Simulation summary

compound  space group  case  functional  remark  result
InGa2Al3P6  Pm  -  GGA-PBEsol  -  harmonic average of the effective mass of holes over crystal directions 0.297 m₀; VRH shear modulus G 44.70 GPa; VRH Young's modulus 113.5 GPa; Hill-averaged Poisson ratio 0.270; H$_V$ (empirical estimate) 6.750 GPa
MoS2  -  sheet, +4.5% biaxial strain in its plane  GGA-PBE  -  harmonic average of the effective mass of holes over crystal directions 1.396 m₀; E(ε) − E(0) 55.33 meV atom⁻¹; average in-plane stress (tensile positive) 6.226 N/m
3R-AgInO$_2$  -  -  MS2  doubtful  harmonic average of the effective mass of holes over crystal directions 0.893 m₀
Ba4GaTaO8  C2/m  -  GGA-PBE  -  harmonic average of the effective mass of holes over crystal directions 3.342 m₀
cadmium(II) chromate (CdCrO$_4$)  I4$_1$/amd  -  LAK  -  harmonic average of the effective mass of holes over crystal directions 2.920 m₀
AgK$_5$S$_3$  P-62m  +0.5% biaxial strain in the (0001) plane  GGA-PBE  doubtful  harmonic average of the effective mass of holes over crystal directions 4.585 m₀
AlGaN$_2$  R3m  -  PBE+D3(BJ)  -  harmonic average of the effective mass of holes over crystal directions 0.502 m₀
Mo$_2$InCsO$_8$  P-3m1  -  GGA-PBEsol  doubtful  harmonic average of the effective mass of holes over crystal directions 3.353 m₀